Simulation summary

Within r2SCAN, Hf$_{4}$CoAg intermetallic (space group F$\bar{4}$3m, No. 216) is found to have an atomic volume of 19.2 Å3/atom.

stannite Cu$_{2}$BeSnSe$_{4}$ was studied in HISS, where its band gap calculated with HISS equals 0.98 eV and its calculated difference between the lowest direct and fundamental band gaps (E$_{dir}$ − E$_{g}$) in HISS equals 0.00 eV.

Within r2SCAN+rVV10, Rb$_{2}$P$_{2}$S$_{6}$ (space group Immm, No. 71) is found to have a ΔE$_{f}$ of -0.82 eV per atom.

Within r2SCAN, Zr$_{4}$MnCu intermetallic (space group I422, No. 97) (spin polarization neglected) is found to have an atomic volume of 19.0 Å3/atom.

NaSbI4 (space group C2/m) was studied in r2SCAN+rVV10, where its total magnetic moment per atom equals 0.00 Bohr magnetons per atom.

Within AFQMC on cohesion (against r2SCAN), Sr$_{2}$ZnTeO$_{6}$ (space group C2/m, No. 12) is found to have an auxiliary-field quantum Monte Carlo correction to the cohesive energy of -0.06 eV per atom.

Within PBEsol+DMFT at 600 K, Ti3CN2 (space group Immm) is found to have a magnetic-ion contribution to the states at the poorer edge of the DMFT gap (0 if there is no gap or a wide band sets it) of 0.00 %.

Within HSE06, pyrophanite (MnTiO3) (space group R-3) is found to have a calculated direct band gap of 3.76 eV, a mass density of 4.63 g/cm³ and an energy relative to the most stable decomposition products of -22 meV per atom. Experiment gives MnTiO3 (R-3) a density of 4.54 g/cm³ (298 K).

Li2ZnSnTe4 (space group I-4) was studied in r2SCAN+rVV10, where its ΔE$_{f}$ equals -0.65 eV per atom.

Within r2SCAN+rVV10, the (01$\bar{1}$2) surface plane of barium tin sulfide (BaSn$_{3}$S$_{4}$) (space group R$\bar{3}$m, No. 166) is found to have a surface energy σ of 0.32 J/m2.

TaNbO4 (space group C2/m) was studied in r2SCAN, where its ΔE$_{f}$ equals -2.87 eV per atom.

Within HSE06, BaCuSb (space group P63/mmc) (remark: without spin-orbit coupling) is found to have a calculated band gap of 0.17 eV.

CdHfO3 (space group Pnma) was studied in r2SCAN, where its shear modulus G equals 85 GPa and its tensile modulus equals 223 GPa.

K2NaAs (space group P63/mmc) was studied in r2SCAN, where its total magnetic moment per atom equals 0.00 Bohr magnetons per atom.

Within r2SCAN, AlSiS (space group Cmcm, No. 63) is found to have a ΔE$_{f}$ of -0.58 eV per atom.

strontium chromium fluoride (SrCrF$_{4}$) (space group I4/mcm, No. 140) was studied in spin-polarised G0W0 from HSE06 (with r2SCAN+U's spin-orbit coupling added), where its splitting between majority- and minority-spin CBMs (HSE06-based G0W0, SOC included) equals 0.75 eV, its QP band gap E$_{g}$ (G0W0/HSE06, with SOC) equals 6.71 eV and its separation between the CBM and the lowest empty d state in spin-orbit-corrected one-shot GW starting from HSE06 equals 1.28 eV.

Within r2SCAN, CrOs$_{3}$ intermetallic (space group Pm$\bar{3}$m, No. 221) is found to have a total magnetic moment per atom of 0.00 Bohr magnetons per atom.

Within r2SCAN+U, Fe2O(SO4)2 (space group C2/m) is found to have a ΔE$_{f}$ of -1.61 eV per atom.

Within r2SCAN, the (20-1) surface of CaPd3P2 (space group C2/m) is found to have a surface energy σ of 1.03 J/m2.

Within r2SCAN, SiTe (space group Cmc2$_{1}$, No. 36) is found to have an atomic volume of 30.0 Å3/atom.

pyrochlore Lu$_{2}$Sn$_{2}$O$_{7}$ (gap: G0W0, wavelength: 589, thickness: 500) was studied in r2SCAN with independent particles and G0W0's gap, where its difference in optical absorption threshold between polarizations equals 0.00 eV, its α at λ = 589 nm equals 0.00 per μm, its photovoltaic efficiency limit for an absorber thickness of 500 nm equals 0.0 %, its ε$_{∞}$ (IPA) equals 3.71 and its Abbe number equals 50.2.

CaSnSe2 (space group R-3m) was studied in r2SCAN+rVV10, where its mass density equals 4.91 g/cm³, its energy relative to the most stable decomposition products equals 73 meV per atom and its E$_{coh}$ equals 4.11 eV per atom.

Cs2LiVO4 (space group Cmc21) was studied in r2SCAN+rVV10, where its shear modulus G equals 12 GPa and its tensile modulus equals 34 GPa.

Within r2SCAN, Cu$_{2}$ZnSiSe$_{3}$S (space group Cm, No. 8) is found to have a bulk modulus B$_{0}$ of 76 GPa.